compound & space group & case & functional & remark & surface energy [J/m2] \\
\hline
AlCoRh2(211) surface & #225 & - & DFT (r2SCAN) & - & 2.33 \\
GaNi3Mn(100) surface & #65 & - & DFT (r2SCAN) & - & 2.08 \\
LaCu2In2 & P4/nmm & (112) surface & r2SCAN+rVV10 & - & 1.21 \\
ordered SiTe0.5S0.5(10-1) surface & #11 & - & DFT (r2SCAN) & perhaps lowered by a distortion & 0.03 \\
BaGdCl5 & C2/c & (131) surface & DFT (r2SCAN) & - & 0.30 \\
Mg2Cu3AsO6(10-10) surface & #167 & - & DFT (r2SCAN) & - & 1.27 \\
Cu3Pt2Tb(21-31) surface & #191 & - & DFT (r2SCAN) & - & 1.67 \\
ZrSc3O(112) surface & #123 & - & r2SCAN+rVV10 & - & 1.52 \\
Ba4OF6(111) surface & #137 & - & DFT (r2SCAN) & - & 0.49 \\
Zr4Pd2O & Fd-3m & (100) surface & DFT (r2SCAN) & - & 1.87 \\
BiLa3S6(21-31) surface & #148 & - & r2SCAN+rVV10 & - & 0.64 \\
Nb4LaNaO12(110) surface & #139 & - & r2SCAN+rVV10 & may be polar & 1.25 \\
Zr8O3N(120) surface & #10 & - & DFT (r2SCAN) & - & 1.89 \\
Zr2O & P312 & (11-23) surface & DFT (r2SCAN) & - & 1.82 \\
Cd2SiS4(100) surface & #121 & - & DFT (r2SCAN) & - & 0.39 \\
Bi3AsTe3S3(100) surface & #8 & - & r2SCAN+rVV10 & - & 0.15 \\
PdMgTb(20-21) surface & #189 & - & DFT (r2SCAN) & - & 1.12 \\
IrY3O6(21-31) surface & #148 & - & DFT (r2SCAN) & may be polar & 1.35 \\
GaZnPS(11-20) surface & #160 & - & r2SCAN+rVV10 & - & 0.87 \\
CaGe6N8(031) surface & #44 & - & DFT (r2SCAN) & may be polar & 1.59 \\
Fe5Al6 & Immm & (114) surface & DFT (r2SCAN) & - & 1.90 \\
ordered CaTe0.75S0.25(10-17) surface & #160 & - & DFT (r2SCAN) & may be polar & 0.47 \\
Hf3Ba4O10(001) surface & #139 & - & DFT (r2SCAN) & - & 0.57 \\
In2RuLi(331) surface & #225 & - & r2SCAN+rVV10 & - & 1.23 \\
CuFe2Ge2(011) surface & #51 & - & DFT (r2SCAN) & - & 1.54 \\
MgCa2BaSi2O8(0001) surface & #147 & - & r2SCAN+rVV10 & - & 1.26 \\
Tl3AsS3(11-1) surface & #8 & - & r2SCAN+rVV10 & perhaps lowered by a distortion & 0.23 \\
Pb2Pd3Sb(21-30) surface & #194 & - & r2SCAN+rVV10 & - & 1.07 \\
Cr5ZnSe8(110) surface & #216 & - & DFT (r2SCAN) & - & 0.74 \\
GaAgTe2(211) surface & #122 & - & r2SCAN+rVV10 & - & 0.50 \\
MoSn2O6(010) surface & #65 & - & DFT (r2SCAN) & - & 1.05 \\
Ta2O5 & C2 & (11-2) surface & DFT (r2SCAN) & - & 0.23 \\